DFT results

Within PBEsol, AgCu₂Sr (R3̄m, #166) is found to have a bulk modulus of 56 GPa.
Within PET-OMAD-S (machine-learned potential), IrKO₂ (P6₃/mmc, #194) is found to have a bulk modulus of 129 GPa.
AuHfInNb₃ (P1, #1) was studied in PET-MAD-S 1.6 (machine-learned potential), where its bulk modulus equals 140 GPa.
CGeSn₂ (P4̄m2, #115) was studied in PBEsol, where its bulk modulus equals 79 GPa.
Within PBEsol, HfTi2In (P4/mmm) is found to have a bulk modulus of 115 GPa.
Cd₃HgMg₂S₃Te₃ (P31m, #157) was studied in SevenNet-l3i5 (machine-learned potential), where its bulk modulus equals 41 GPa.
Lu2HfZrN2O4 (C2) was studied in PBEsol, where its bulk modulus equals 169 GPa.
Within MACE-MPA-0 (machine-learned potential), Bi₂O₆Te (Ccce, #68) is found to have a bulk modulus of 118 GPa.
Within PET-OMat-S (machine-learned potential), S₃SeSr₄ (Pm3̄m, #221) is found to have a bulk modulus of 44 GPa.
Be₃Hg₂S₆Zn (P3m1, #156) was studied in PBEsol, where its bulk modulus equals 75 GPa.
Within PBEsol, C₃Ge₄Si₃Sn₂ (P1, #1) (remark: doubtful: it relaxed to a cell whose proportions differ from the given one's by over 8%) is found to have a bulk modulus of 90 GPa.
AlGaSe₅ (I4̄, #82) was studied in PBEsol, where its bulk modulus equals 26 GPa.
Ag₂CdS₄Si (I4̄2m, #121) was studied in PET-OMat-S (machine-learned potential), where its bulk modulus equals 57 GPa.
AsGa₂In₅Sb₆ (R3m, #160) was studied in PET-OMAD-S (machine-learned potential), where its bulk modulus equals 45 GPa.
Al₃Co₆Cr₂V (Immm, #71) was studied in PET-OMat-S (machine-learned potential), where its bulk modulus equals 194 GPa.
Within HSE06, CSi₆Sn (Pmm2, #25) is found to have a bulk modulus of 97 GPa.
O₈PbS₂Sr (P3̄m1, #164) was studied in MACE-MPA-0 (machine-learned potential), where its bulk modulus equals 43 GPa.
BiF₈Na₅ (C2/m, #12) was studied in SevenNet-0 (machine-learned potential), where its bulk modulus equals 31 GPa.
CrMoCo8 (P4/m) was studied in PET-OMat-S (machine-learned potential), where its bulk modulus equals 161 GPa.
GaGeZn₄ (Pmmm, #47) was studied in PET-OMat-S (machine-learned potential) (remark: doubtful: it relaxed to a cell whose proportions differ from the given one's by over 8%), where its bulk modulus equals 60 GPa.
Within HSE12, Cs2TeBr3Cl3 (Cm) is found to have a bulk modulus of 8 GPa.
S₂SeSn₅Te₂ (C2/m, #12) was studied in MACE-MPA-0 (machine-learned potential), where its bulk modulus equals 45 GPa.
Within PBEsol, GaBiS3 (P21/m) is found to have a bulk modulus of 41 GPa.
Within PET-MAD-S 1.6 (machine-learned potential), HfSi₂Ta₂Zr (Fmm2, #42) is found to have a bulk modulus of 150 GPa.